{"formula": "Y5Ir4Zn", "sg": "P4/mmm", "xc": "r2SCAN", "principal component of the electric field gradient at the zinc site [×10²¹ V/m²]": 3.75, "zinc electric field gradient (EFG) asymmetry parameter": 0.00, "Zn quadrupolar coupling constant CQ (absolute value) [MHz]": 11.1, "highest zero-field quadrupole resonance frequency of the Zn nuclei [MHz]": 3.32}
{"formula": "Sc2RuBi", "sg": "P4/mmm", "xc": "r2SCAN", "principal component of the electric field gradient at the scandium site [×10²¹ V/m²]": 0.75, "scandium electric field gradient (EFG) asymmetry parameter": 0.00, "Sc quadrupolar coupling constant CQ (absolute value) [MHz]": 3.99, "highest zero-field quadrupole resonance frequency of the Sc nuclei [MHz]": 0.854, "principal component of the electric field gradient at the ruthenium site [×10²¹ V/m²]": 8.47, "ruthenium electric field gradient (EFG) asymmetry parameter": 0.00}
{"formula": "Ca3RhSn3", "sg": "C2/m", "xc": "r2SCAN", "principal component of the electric field gradient at the rhodium site [×10²¹ V/m²]": -4.38, "rhodium electric field gradient (EFG) asymmetry parameter": 0.95}
{"formula": "K2TlSbCl6", "sg": "R3", "xc": "r2SCAN+rVV10", "principal component of the electric field gradient at the thallium site [×10²¹ V/m²]": 2.15, "thallium electric field gradient (EFG) asymmetry parameter": 0.00, "principal component of the electric field gradient at the antimony site [×10²¹ V/m²]": -1.79, "antimony electric field gradient (EFG) asymmetry parameter": 0.00, "Sb quadrupolar coupling constant CQ (absolute value) [MHz]": 23.5, "highest zero-field quadrupole resonance frequency of the Sb nuclei [MHz]": 7.06}